First-principles data

Within r2SCAN+rVV10, the etch step (*O)3Si(OH) + HF(g) → (*O)3SiF + H2O(g) (HF replacing OH) on amorphous SiO2 with 4.1 OH per nm² (at a site where one Si atom starts bonded to O at 1.60, O at 1.63, O at 1.64, O at 1.64 Å, 1.45 nm² cell) (remark: one patch of a glass that a learned potential made; one site of one small amorphous model; the surface is metastable, as it has a lower form) is found to have a r(Si–F) for the newly formed bond, product of 1.57 angstrom. The etch step (*N)2(*NH)SiF + HF(g) + H2O(g) → (*N)2SiF2···*NH2 + H2O(g) (HF adding across the Si-N back bond (to *NH), with H2O as the proton's relay) on β-Si3N4(0001) with a mixed termination of 6.0 NH and 6.0 F per nm² (lateral cell size: 1.50 nm²) was studied in r2SCAN+rVV10, where its length of the new silicon–fluorine bond in the reaction product equals 1.66 angstrom and its length of the new nitrogen–hydrogen bond in the reaction product equals 1.02 angstrom. Within r2SCAN+rVV10, the etch step (*Si)(*SiH)2SiF + HF(g) + HF(g) → (*Si)(*SiH)SiF2 + *SiH2 + HF(g) (HF breaking the Si-Si chain bond, with a second HF as the proton's relay) on Si(110) surface with each topmost Si atom bonded to one H atom (lateral cell size: 1.25 nm²) is found to have a length of the new silicon–fluorine bond in the reaction product of 1.62 angstrom and a length of the new silicon–hydrogen bond in the reaction product of 1.50 angstrom. Within r2SCAN+rVV10, the etch step (*Ge)2SiF2 + F2(g) → (*Ge)SiF3 + *GeF (F2 breaking the Si-Ge back bond; once the site has reacted with 1 F2) on Si0.5Ge0.5(100)-(2×1) surface, each dimer atom capped by one F (starting geometry around one Si atom: Si-F bonds of 1.58 and 1.59 Å, Si-Ge bonds of 2.37 and 2.37 Å, in a cell of 1.22 nm²) (remark: one random arrangement of the alloy) is found to have a r(Si–F) for the newly formed bond, product of 1.61 angstrom and a r(Ge–F) for the newly formed bond, product of 1.86 angstrom.